With r²SCAN, we obtain for PdGa₅/O-terminated diamond(111) an interface energy of -3.86 J/m².

Calculations on ZnGeP₂(110) on top of CuCl(110) with r2SCAN+rVV10 (remark: this method missed its lab check) yield a valence offset (film less substrate) of -0.50 eV and a conduction offset (film less substrate) of 0.01 eV.